First-principles data

When Al$_{2}$BiLaO$_{6}$ in I$\bar{4}$2m, #121 is calculated with optB88-vdW, the calculated direct gap E$_{g}$,dir is 2.546 eV.
When Pb$_{2}$Au$_{4}$P$_{3}$Sb in Cm, #8 (+1% [100] uniaxial strain) is calculated with GGA-PBEsol, the DOS within ~0.2 eV of E$_{F}$ is 0.346 states/eV per atom, the energy relative to the unstrained structure is 0.810 meV per atom and the uniaxial stress (+ tensile, − compressive) is 1.214 GPa.
We ran GGA-PBEsol on HfZrO4 in P-4m2 (+1.6% biaxial strain in the (001) plane, other dimensions held) and found that its frequency of the lowest Γ-point optical mode (negative values denote imaginary frequencies) is 39.30 cm-1 and its mean electronic dielectric constant ε$_{∞}$ is 5.372.
When NbTaLi$_{2}$O$_{6}$ in R$\bar{3}$, #148 is calculated with SevenNet-0 (machine-learned potential), the frequency of the lowest Γ-point optical mode (negative values denote imaginary frequencies) is -105.9 cm-1.